Simulation summary

According to transition-state theory on HSE06-D3(BJ)//r²SCAN+rVV10 with a ωB97M-V cluster correction, the etch step (*O)SiCl3 + HF(g) → *OH + SiCl3F(g) (HF breaking the last Si-O back bond; once the site has reacted with 2 HCl) on hydroxylated (101) face of α-cristobalite (SiO₂) bearing 4.9 Q³ silanols per nm² (cell area 1.63 nm²) (remark: r2SCAN+rVV10 missed its lab check on barriers) has a log10 of the rate of crossing the barrier in s⁻¹ (from the gas at 1 Torr, per free site, 25 °C) of -15.9, a log10 of the rate of crossing the barrier in s⁻¹ (from the gas at 1 Torr, per free site, 250 °C) of -8.2, a log10 of the rate of crossing the barrier in s⁻¹ (from the gas at 1 Torr, per free site, 600 °C) of -4.0, a log10 of the rate constant of crossing the barrier in s⁻¹ (from the adsorbed state, 25 °C) of -14.9, a log10 of the rate constant of crossing the barrier in s⁻¹ (from the adsorbed state, 250 °C) of -3.0 and a log10 of the rate constant of crossing the barrier in s⁻¹ (from the adsorbed state, 600 °C) of 3.4.
According to transition-state theory on RPBE//r²SCAN+rVV10, the etch step (*Ge)(*GeH)2Ge• + NF3(g) → (*Ge)(*GeH)2GeF + NF2(g) (the dangling bond taking F from NF3) on H/Ge(110) at a coverage of one H on every top-layer Ge atom (cell area 1.36 nm²) (remark: r2SCAN+rVV10 missed its lab check on barriers; semilocal DFT tends to lower or remove radicals' barriers) has a log10 of the rate of crossing the barrier in s⁻¹ (from the gas at 1 Torr, per free site, 25 °C) of -1.3, a log10 of the rate of crossing the barrier in s⁻¹ (from the gas at 1 Torr, per free site, 250 °C) of 0.6 and a log10 of the rate of crossing the barrier in s⁻¹ (from the gas at 1 Torr, per free site, 600 °C) of 1.8.
According to transition-state theory on r²SCAN+rVV10, the reaction N-AlMe(NH2)* + NH3 → N-Al(NH2)2* + CH4 (co-reactant's ligand exchange; following N-H* + AlMe3 → N-AlMe2* + CH4 and then N-AlMe2* + NH3 → N-AlMe(NH2)* + CH4; the grafted Al is bonded to one N and two NH2 of the surface) on β-Si₃N₄(0001) with respective NH₂ and NH surface densities of 6.0 and 6.0 nm⁻² (cell area 1.50 nm²) (remark: this method missed its lab check on barriers) has a log10 of the rate of crossing the barrier in s⁻¹ (from the gas at 1 Torr, per free site, 100 °C) of -11.8, a log10 of the rate of crossing the barrier in s⁻¹ (from the gas at 1 Torr, per free site, 200 °C) of -8.8, a log10 of the rate of crossing the barrier in s⁻¹ (from the gas at 1 Torr, per free site, 300 °C) of -6.7, a log10 of the rate of crossing the barrier in s⁻¹ (from the gas at 1 Torr, per free site, 400 °C) of -5.3, a log10 of the rate constant of crossing the barrier in s⁻¹ (from the adsorbed state, 100 °C) of -7.6 and a log10 of the rate constant of crossing the barrier in s⁻¹ (from the adsorbed state, 200 °C) of -3.5.
According to transition-state theory on HSE06-D3(BJ)//r²SCAN+rVV10, the reaction GeH3Cl(g) → GeH3* + Cl* (dissociative adsorption) at two neighbouring rebonded atoms at a step's foot (bare Si and bare Si) on otherwise H-terminated Si(001)-(2×1) with rebonded SB steps (4.73 nm² supercell) (remark: r2SCAN+rVV10 missed its lab check on barriers; a lower path may exist) has a log10 of the rate of crossing the barrier in s⁻¹ (from the gas at 1 Torr, per free site, 600 °C) of 4.5, a log10 of the rate of crossing the barrier in s⁻¹ (from the gas at 1 Torr, per free site, 800 °C) of 4.2, a log10 of the rate of crossing the barrier in s⁻¹ (from the gas at 1 Torr, per free site, 1000 °C) of 3.9, a log10 of the rate constant of crossing the barrier in s⁻¹ (from the adsorbed state, 400 °C) of 11.7, a log10 of the rate constant of crossing the barrier in s⁻¹ (from the adsorbed state, 600 °C) of 11.8 and a log10 of the rate constant of crossing the barrier in s⁻¹ (from the adsorbed state, 800 °C) of 11.9.
At the transition-state theory on HSE06-D3(BJ)//r²SCAN+rVV10 level, the etch step (*Ge)2GeCl2 + HCl(g) → (*Ge)GeCl3 + *GeH (HCl breaking the Ge-Ge back bond; once the site has reacted with 1 HCl) on (2×1) Si₀.₅Ge₀.₅(100) with one chlorine atom chemisorbed on each atom of the surface dimers (Ge site, nearest neighbors before the step: Cl 2.17 Å, Cl 2.18 Å, Ge 2.45 Å, Ge 2.46 Å, bond broken: 2.46 Å, cell area: 1.22 nm²) (remark: r2SCAN+rVV10 missed its lab check on barriers; includes the strain of a crowded layer; one random arrangement of the alloy) shows a log10 of the rate of crossing the barrier in s⁻¹ (from the gas at 1 Torr, per free site, 25 °C) of -23.5, a log10 of the rate of crossing the barrier in s⁻¹ (from the gas at 1 Torr, per free site, 250 °C) of -12.3, a log10 of the rate of crossing the barrier in s⁻¹ (from the gas at 1 Torr, per free site, 600 °C) of -6.1, a log10 of the rate constant of crossing the barrier in s⁻¹ (from the adsorbed state, 25 °C) of -18.0 and a log10 of the rate constant of crossing the barrier in s⁻¹ (from the adsorbed state, 250 °C) of -5.5.
At the transition-state theory on RPBE//r²SCAN+rVV10 level, the ligand transfer F* + SiCl2(CH3)2 → Cl* + SiFCl(CH3)2, which hands Cl to a top Zr atom (originally bonded to 6 F) on ZrF₄ (β polymorph), (1̄11) surface (1.80 nm² supercell) (remark: r2SCAN+rVV10 missed its lab check on barriers; the barrier may be largely the molecule's release from another site) shows a log10 of the rate of crossing the barrier in s⁻¹ (from the gas at 1 Torr, per free site, 150 °C) of -15.1, a log10 of the rate of crossing the barrier in s⁻¹ (from the gas at 1 Torr, per free site, 250 °C) of -12.2 and a log10 of the rate of crossing the barrier in s⁻¹ (from the gas at 1 Torr, per free site, 350 °C) of -10.2.
At the transition-state theory on rev-vdW-DF2//r²SCAN+rVV10 level, the ligand transfer F* + GeCl4 → Cl* + GeFCl3, which hands Cl to a top Al atom (originally bonded to 2 O and 2 F) on amorphous Al2O3 with 7.2 F per nm² (1.11 nm² cell) (remark: r2SCAN+rVV10 missed its lab check on barriers; a lower path may exist; one patch of a glass that a learned potential made; the surface is metastable, as it has a lower form) shows a log10 of the rate of crossing the barrier in s⁻¹ (from the gas at 1 Torr, per free site, 150 °C) of -4.3, a log10 of the rate of crossing the barrier in s⁻¹ (from the gas at 1 Torr, per free site, 250 °C) of -3.3, a log10 of the rate of crossing the barrier in s⁻¹ (from the gas at 1 Torr, per free site, 350 °C) of -2.7, a log10 of the rate constant of crossing the barrier in s⁻¹ (from the adsorbed state, 150 °C) of 1.7, a log10 of the rate constant of crossing the barrier in s⁻¹ (from the adsorbed state, 250 °C) of 3.6 and a log10 of the rate constant of crossing the barrier in s⁻¹ (from the adsorbed state, 350 °C) of 4.9.